DFT results

ωB97M-V/C-PCM//B3LYP-D4 with no outer waters run on complexation equilibrium [Pb(H2O)6]²⁺ + C3H3N2⁻ ⇌ [Pb(C3H4N2)(OH)(H2O)2]⁺ + 3 H2O in water, ligand, in any protonation state: imidazole (remark: the same calculation in ωB97M-V/SMD missed its lab check) finished: log₁₀ K_bind (25 °C) = 19.5
ωB97M-V/C-PCM//B3LYP-D4 with no outer waters run on the aqueous equilibrium [Al(H2O)6]³⁺ + C6H12NO4⁻ ⇌ [Al(C6H13NO4)(OH)(H2O)4]²⁺ + H2O, ligand, in any protonation state: bicinate (remark: the same calculation in ωB97M-V/SMD missed its lab check) finished: log₁₀ K_bind (25 °C) = 27.8